Computed values

A neutral As-on-Al antisite (next to 1 As and 3 P) in Al2PAs [C2] (36-atom cell, from the pure elements) was studied in DFT-PBEsol, where its formation energy equals 2.45 eV. Within DFT-PBEsol, Al substituting for Si in GeSiC3 [R-3m] (1 in 8) is found to have a density of states within about 0.4 eV of the Fermi level of 0.052 states/eV per atom. A neutral Pt-on-Si antisite (site 2 of 3) in La2ScPt3Si4 [P-4m2] (30-atom cell) was studied in hybrid DFT (HSE06), where its density of states within about 0.4 eV of the Fermi level equals 0.380 states/eV per atom. Within HSEsol, the (010) Fe$_2$Nb$_2$O$_7$ surface [C2/m, no. 12] (4.0 Å film) is found to have a calculated band gap of 2.61 eV. Within DFT-PBEsol, ordered HgSe$_{0.25}$S$_{0.75}$ [Cm, no. 8] is found to have a shear modulus (Hill average) of 15.03 GPa, a Young's modulus (Hill average) of 41.44 GPa, an energy of mixing from HgSe and HgS in the P63mc structure of 4.611 meV/atom, a Poisson's ratio (Hill average) of 0.379, a longitudinal speed of sound in a polycrystal of 3.152 km/s and a transverse speed of sound in a polycrystal of 1.393 km/s. Within r²SCAN+SOC, the (010) surface of Rb2CdSbH [P21/m] (9.4 Å film) is found to have an ionization potential of 2.93 eV. Within DFT (r2SCAN), Ir$_\text{Co}$ in UCoGa$_5$ [P4/mmm, no. 123] (1 in 4) is found to have a lattice constant a of 4.231 Å, a lattice constant c of 6.639 Å, a mean distance from the doped site to its 8 nearest neighbours of 2.538 Å and a change in volume per atom of 1.544 %. Within MACE-MPA-0 (machine-learned potential), Si$_\text{Al}$ in cubic Pt$_3$Al (1 in 8) is found to have a substitution energy of 1.26 eV. Within DFT (r2SCAN), the (010) Sr$_2$Cu$_2$HfSe$_5$ surface [C2/m, no. 12] (6.0 Å film) is found to have a work function of 4.24 eV. RbSrCl₂Br [P4/mbm] was studied in PBEsol+D3(BJ), where its calculated smallest direct gap equals 4.558 eV. Neutral Va$_\text{Si}$ (site 3 of 3) in ordered Sn$_{0.375}$Ge$_{0.25}$Si$_{0.375}$ [P3m1, no. 156] (32-atom cell, from the pure elements) was studied in vdW-DF3-opt1 (remark: doubtful: it includes the strain energy of another functional's geometry), where its formation energy equals -0.46 eV. Zn$_\text{Hg}$ (site 2 of 3) in Ag$_4$Hg$_3$Sn$_2$Se$_9$ [P1, no. 1] (1 in 6) was studied in CAM-B3LYP+SOC (remark: doubtful), where its calculated widest gap near the Fermi level equals 2.990 eV and its calculated gap between filled and empty levels equals 2.990 eV. Ba$_2$Sr$_2$S$_3$O [I4/mmm, no. 139] was studied in DFT-PBEsol, where its mean electronic relative permittivity equals 4.821 and its long-wavelength refractive index (mean over directions) equals 2.196. TiSi$_7$C$_8$ [Cm, no. 8] was studied in hybrid DFT (HSE06), where its calculated widest gap near the Fermi level equals 2.499 eV and its calculated gap between filled and empty levels equals 2.499 eV. Within hybrid DFT (HSE06), ordered Mg$_{0.625}$Cd$_{0.125}$Hg$_{0.25}$Se [Cm, no. 8] is found to have a mean electron effective mass of 0.14 electron masses. Hf3TiPt6Ni6 [Fmm2] was studied in DFT (r2SCAN), where its formation energy equals -0.84 eV per atom. the (110) IrRhIn$_2$ surface [Fm$\bar{3}$m, no. 225] (6.8 Å film) was studied in DFT-PBEsol, where its work function equals 4.81 eV. the (110) Heusler TiPd$_2$In surface (11.2 Å film) was studied in HISS+SOC, where its work function equals 4.30 eV. Si$_\text{As}$ in Ca$_4$AsS$_2$Cl [I4/mmm, no. 139] (1 in 4) was studied in B3PW91, where its net spin moment of the cell equals 1 μB. Pb substituting for As in Cu5SnAs [P4/mmm] (1 in 4) was studied in mTASK, where its density of states within about 0.4 eV of the Fermi level equals 0.267 states/eV per atom. Within hybrid DFT (HSE06), neutral Va$_\text{N}$ (site 2 of 4) in Y$_2$Sc$_4$AlN$_7$ [R$\bar{3}$m, no. 166] (42-atom cell, from the pure elements) (remark: doubtful: it includes the strain energy of another functional's geometry) is found to have a formation energy of 3.65 eV. the (10$\bar{1}$0) Ta$_2$Mn$_3$Si surface [P6$_3$/mmc, no. 194] (4.2 Å film) was studied in hybrid DFT (HSE06), where its density of states within about 0.2 eV of the Fermi level equals 0.495 states/eV per atom, its spin polarisation near the Fermi level equals 5.85 % and its largest spin moment on one atom equals 3.930 μB. Within DFT-PBEsol, neutral Ga$_\text{i}$ in Mg$_{14}$GaSn [P4/mmm, no. 123] (32-atom cell) is found to have a density of states within about 0.4 eV of the Fermi level of 0.396 states/eV per atom. Within DFT (r2SCAN), TaPd$_{11}$Sn$_4$ [Ama2, no. 40] (far pair) (remark: doubtful) is found to have an interaction energy of the pair (negative for attraction) of -0.331 eV.